Simulation summary

Q: What does PBEsol give for Sc2BiFeO6 in R3 (+4.5% biaxial strain in the (11-20) plane, other dimensions held)?
A: The mean nearest-neighbor separation is 2.057 angstrom, the distance from bismuth to the closest atom in its first coordination shell is 2.325 angstrom and the distance from Bi to its farthest first-shell neighbor is 2.500 angstrom.

Task: estimate the PBE result for a two-dimensional crystal of SnScSbTe4.
Answer: mean nearest-neighbor separation 3.011 angstrom, out-of-plane distance between the outermost atoms 10.86 angstrom, a 4.311 angstrom and average Sc-site bond length (6 nearest neighbors) 2.984 angstrom

Task: estimate the PBEsol result for B6P in R-3m, No. 166 (+2% biaxial strain parallel to (10-10), zero out-of-plane strain).
Answer: mean nearest-neighbor separation 1.784 angstrom, distance from phosphorus to the closest atom in its first coordination shell 1.920 angstrom and distance from P to its farthest first-shell neighbor 1.939 angstrom

Task: estimate the PBEsol result for a two-dimensional crystal of GeSe (biaxially strained in plane by +0.8%).
Answer: mean nearest-neighbor separation 2.501 angstrom, out-of-plane distance between the outermost atoms 2.626 angstrom, distance from germanium to the closest atom in its first coordination shell 2.501 angstrom and distance from Ge to its farthest first-shell neighbor 2.671 angstrom

Q: What does r2SCAN give for RbCl in Fm-3m, No. 225 (in the CsCl lattice)?
A: The mean nearest-neighbor separation is 3.501 angstrom and the average Rb-site bond length (6 nearest neighbors) is 3.501 angstrom.

Q: What does r2SCAN give for LaMg in Pm-3m, No. 221 (in the LaZn lattice)?
A: The mean nearest-neighbor separation is 3.251 angstrom and the average Mg-site bond length (8 nearest neighbors) is 3.251 angstrom.

Q: What does PBEsol give for Pt4GeSi3 in Pm, No. 6 (+1% biaxial strain parallel to (010), zero out-of-plane strain)?
A: The mean nearest-neighbor separation is 2.436 angstrom, the distance from germanium to the closest atom in its first coordination shell is 2.516 angstrom and the distance from Ge to its farthest first-shell neighbor is 2.934 angstrom.

Q: What does PBEsol give for NaLaHf2O6 in I-42m, No. 121 (in the NaLaTi2O6 lattice)?
A: The mean nearest-neighbor separation is 2.053 angstrom and the average Hf-site bond length (6 nearest neighbors) is 1.988 angstrom.

Q: What does PBE give for In4SbBi3 in Pmma, No. 51 (under +2.25% shear between [100] and [001])?
A: The mean nearest-neighbor separation is 3.106 angstrom, the distance from antimony to the closest atom in its first coordination shell is 3.069 angstrom and the distance from Sb to its farthest first-shell neighbor is 3.071 angstrom.

Task: estimate the PBE result for In3Ga2As5 in I-4m2, No. 119 (-1.5% biaxial strain parallel to (100), zero out-of-plane strain).
Answer: mean nearest-neighbor separation 2.564 angstrom, distance from gallium to the closest atom in its first coordination shell 2.496 angstrom and distance from Ga to its farthest first-shell neighbor 2.516 angstrom

Task: estimate the PBE result for GeHfO4 in Cmmm (-2.4% uniaxial strain along [001], other dimensions held).
Answer: mean nearest-neighbor separation 1.944 angstrom, distance from hafnium to the closest atom in its first coordination shell 2.046 angstrom and distance from Hf to its farthest first-shell neighbor 2.119 angstrom

Task: estimate the PBE result for AgCu5Sb2 in Amm2, No. 38 (+2% biaxial strain parallel to (001), zero out-of-plane strain).
Answer: mean nearest-neighbor separation 2.632 angstrom, distance from antimony to the closest atom in its first coordination shell 2.769 angstrom and distance from Sb to its farthest first-shell neighbor 3.316 angstrom